[PBE0-D3(BJ)//ωB97X-D3(BJ)] the gas-phase dissociative ionization e⁻ + PbOCl → PbO⁺ + Cl + 2 e⁻ (remark: not checked against measurements): 0 K thermochemical threshold energy = 11.08 eV
[B2GP-PLYP-D3(BJ)//ωB97X-D3(BJ)] H⁻ + GeHI2⁺ ion-pair channel of gas-phase GeH2I2 under electron impact (remark: not checked against measurements): 0 K thermochemical threshold energy = 10.15 eV
[PBE0-D3(BJ)//ωB97X-D3(BJ)] gas-phase dissociative electron attachment e⁻ + SiF4(NHMe2) → SiF3(NHMe2)⁻ (as loosely held pieces) + F (remark: not checked against measurements): 0 K thermochemical threshold energy = 4.64 eV
[B2GP-PLYP-D3(BJ)//ωB97X-D3(BJ)] the gas-phase dissociative ionization e⁻ + MoO2ClI → MoO2I + Cl⁺ + 2 e⁻ (remark: not checked against measurements): 0 K thermochemical threshold energy = 17.28 eV
[PBE0-D3(BJ)//ωB97X-D3(BJ)] dissociative attachment of a free electron to GaCl(NH2)2 (gas phase, products Ga(NH2)2⁻ and Cl) (remark: not checked against measurements): 0 K thermochemical threshold energy = 3.16 eV
[r2SCAN-D4//ωB97X-D3(BJ)] gas-phase dissociative ionization e⁻ + ZrCl(NMe2)2 → ZrCl(NMe2) + NMe2⁺ + 2 e⁻ (remark: not checked against measurements; a ground state's spin is unsure; the ion is taken intact, though it has a lower isomer): 0 K thermochemical threshold energy = 12.43 eV
[CCSD(T)//ωB97X-D3(BJ)] gas-phase ion-pair formation e⁻ + InH2Ph → InH2⁺ + Ph⁻ + e⁻ (remark: not checked against measurements): 0 K thermochemical threshold energy = 8.82 eV
[PBE0-D3(BJ)//ωB97X-D3(BJ)] gas-phase EI fragmentation pathway WBr4 + e⁻ → WBr3 + Br⁺ + 2e⁻ (remark: not checked against measurements): 0 K thermochemical threshold energy = 15.06 eV
[CCSD(T)//ωB97X-D3(BJ)] the gas-phase ion-pair formation e⁻ + FeCpH → FeCp⁺ + H⁻ + e⁻ (remark: not checked against measurements): 0 K thermochemical threshold energy = 9.13 eV
[r2SCAN-D4//ωB97X-D3(BJ)] the gas-phase dissociative ionization e⁻ + RuH(PF3) → RuH⁺ + PF3 + 2 e⁻ (remark: not checked against measurements; a ground state's spin is unsure): 0 K thermochemical threshold energy = 10.59 eV
[B2GP-PLYP-D3(BJ)//ωB97X-D3(BJ)] the gas-phase dissociative electron attachment e⁻ + PdCp(NH2) → PdCp⁻ (rearranged) + NH2 (remark: not checked against measurements): 0 K thermochemical threshold energy = 0.93 eV
[ωB97M-V//ωB97X-D3(BJ)] gas-phase ion-pair formation e⁻ + AlMe(OtBu) → AlMe⁺ + OtBu⁻ + e⁻ (remark: not checked against measurements): 0 K thermochemical threshold energy = 9.24 eV